| Formula | Symmetry | Theory | C44 [GPa] | Arithmetic mean of the Voigt and Reuss shear moduli [GPa] | E_Hill [GPa] | VRH Poisson's ratio | vL (polycrystal) [km/s] | S-wave velocity of the polycrystalline material [km/s] |
|---|---|---|---|---|---|---|---|---|
| Pb2CGe | P-4m2, tetragonal | LDA | 25.54 | 30.57 | 79.58 | 0.302 | 3.443 | 1.835 |